DFT results

Crystal	Symmetry	Case	Theory	z_max − z_min of the non-H nuclei in the slab [Å]	Smallest separation between two non-hydrogen atoms [Å]
zinc-blende SiGe	-	(110)-oriented surface, 7.9 Å thick hydrogen-passivated film	DFT (PBEsol)	5.822	2.382
hexagonal diamond Si	-	(0001)-oriented surface, 12.6 Å thick hydrogen-passivated film	DFT (PBEsol)	10.22	2.340
Ge	I4/mmm	(101) surface, 10.3 Å film, hydrogen-capped	DFT (LDA)	8.054	2.415